| Formula | Symmetry | Functional | Ce³⁺ Stokes shift [eV] |
|---|---|---|---|
| Gd7LuSi6O24 | No. 146 | r²SCAN+U ΔSCF | 0.32 |